Simulation summary

Compound & Space group & Functional & Remark & Result & expt. \\
\hline
H$_{4}$Li$_{3}$Pt$_{3}$ & No. 47 & r2SCAN & - & average volume per atom 9.3 A^3/atom & - \\
Rb$_{2}$Te$_{3}$Zn & No. 12 & r2SCAN+rVV10 & - & density 4.50 g/cc; decomposition energy (negative if stable) 65 meV atom⁻¹; atomization energy per atom 2.63 eV/atom & - \\
Li3H2F & Cmc21 & r2SCAN & - & B 33 GPa; modulus of rigidity 17 GPa; Young's modulus 43 GPa & - \\
Be$_{3}$Ru & No. 139 & r2SCAN & - & highest magnetic moment on any atom 0.53 μ_B; spontaneous magnetization 0.00 T; modulus of the electron spin polarization P(E$_{F}$) 0.0 %; energy of the lowest non-ferromagnetic order relative to the ferromagnetic state -5 meV per magnetic atom & - \\
AcCClN$_{2}$ & No. 11 & r2SCAN, of the electrons alone, at long wavelengths & - & index of refraction 1.994; double refraction 0.348 & - \\
Bi$_{2}$CdSr & No. 139 & PBEsol, fully quasi-harmonic & - & full-QHA α$_{V}$/3 at 300 K (PBEsol) 22.3 10⁻⁶/K & - \\
SrTl$_{2}$ & No. 194 & r2SCAN & - & formation energy per atom -0.45 eV/atom & - \\
AlF$_{3}$HK & No. 47 & r2SCAN+rVV10 & - & magnetization M 0.00 μB per atom & - \\
BaTe$_{3}$ & No. 113 & r2SCAN+rVV10 & - & formation energy per atom -1.08 eV/atom & - \\
BaHg$_{2}$Mg & No. 123 & r2SCAN+rVV10 & - & formation energy per atom -0.40 eV/atom & - \\
As$_{2}$In$_{2}$Sr & No. 194 & HSE06 & - & calculated band gap 0.18 eV & - \\
Al$_{2}$C$_{3}$PaY & No. 10 & r2SCAN & - & calculated band gap 0.00 eV & - \\
NaCuZn3Te4 & P63mc & the Wannier-Mott model (on r2SCAN's masses and permittivity) & - & exciton Bohr radius (Wannier-Mott model) 51.7 Å; exciton binding energy E$_{b}$ (Wannier–Mott model) 0.017 eV & - \\
S$_{6}$TiZr & No. 11 & r2SCAN+rVV10 & - & average volume per atom 19.8 A^3/atom & - \\
chalcopyrite AgGaS$_{2}$ & - & HSE06 & - & calculated band gap 2.29 eV & band gap = 2.76 eV (chalcopyrite) \\
HfBeB & Pmmm & isotropic Eliashberg theory in PBEsol & - & isotropic Eliashberg T$_{c}$ 1.3 K & - \\
NiPt4InP & P4/mmm & r2SCAN & - & average volume per atom 15.1 A^3/atom & - \\
La$_{2}$O$_{9}$Zr$_{3}$ & No. 2 & r2SCAN & - & total (electronic + ionic) dielectric constant 27.0 & - \\
Cl$_{5}$Rb & No. 42 & r2SCAN & - & density 2.24 g/cc; decomposition energy (negative if stable) 28 meV atom⁻¹; atomization energy per atom 2.03 eV/atom & - \\
CdCsCuS$_{2}$ & No. 119 & r2SCAN+rVV10 & without LO-TO splitting & highest optical phonon frequency at Γ 272 cm-1 & - \\
GeYZn & No. 187 & PBEsol with the coupling to phonons & - & linear specific heat coefficient 4.64 mJ/(mol K²) & - \\
La2BiTe & R-3m & r2SCAN & - & average volume per atom 35.6 A^3/atom & - \\
SnWO4 & Cc & r2SCAN & - & magnetization M 0.00 μB per atom & - \\
Al$_{3}$AuGa$_{2}$ & No. 63 & PBEsol & - & magnetization M 0.00 μB per atom & - \\